{"compound": "V2WO6", "space_group": "P42/mnm", "method": "HSE06", "theoretical band gap [eV]": 2.20}
{"compound": "F8 Nb2 O1", "space_group": "P2/c", "method": "HSE06", "theoretical band gap [eV]": 6.38}
{"compound": "Fe4OF6", "space_group": "P-1", "method": "HSE06", "theoretical band gap [eV]": 3.10}
{"compound": "B1 O5 Si1 Y1", "space_group": "P3_1", "method": "HSE06", "theoretical band gap [eV]": 7.20}
{"compound": "In2 S5 Zn2", "space_group": "R3m", "lab value": "band gap 2.5 eV (IIIa, 300 K, direct, E perpendicular to c, reflection)", "method": "GW (G0W0@r2SCAN)", "theoretical band gap [eV]": 1.10}
{"compound": "CaAg3O4", "space_group": "Pm-3n", "method": "HSE06", "theoretical band gap [eV]": 0.00}
{"compound": "SrCmAtO6", "space_group": "P-31c", "method": "HSE06", "theoretical band gap [eV]": 1.89}
{"compound": "Na2Ca4ZrNbSi4O17F", "space_group": "P21", "method": "HSE06", "theoretical band gap [eV]": 5.72}